harmonic transition-state theory on optB88-vdW//rev-vdW-DF2 predicts that the reaction Ru(cymene)(chd)* → Ru(cyclo[C(C(CH3)2)CHCHC(CH3)CHCH])(chd)* + H* on Ru(0001) precovered with 5.0 H per nm² (1.59 nm² cell, chd: 1,3-cyclohexadiene, cymene: p-cymene) (remark: the same calculation in rev-vdW-DF2 missed its lab check on clean surfaces' barriers; the search may have missed a lower arrangement of the layer; any barrier to entering the layer is left out; may be too fast, as any rise to the separated fragments isn't counted) has a log10 of the reactive sticking probability at 300 °C, assuming no blocking by the layer of 0.0.
r2SCAN + transition-state theory gives V_O in a-In-Ga-O (In:Ga = 1:1) (180-atom sample no. 6) (remark: a learned potential made the glass; not checked against measurements) a lg(D / cm² s⁻¹) at 100 °C, Fermi level at EC, with trapping at charge 0 of -18.1, a lg(D / cm² s⁻¹) at 200 °C, Fermi level at EC, with trapping at charge 0 of -14.8, a lg(D / cm² s⁻¹) at 300 °C, Fermi level at EC, with trapping at charge 0 of -12.7 and a lg(D / cm² s⁻¹) at 400 °C, Fermi level at EC, with trapping at charge 0 of -11.3.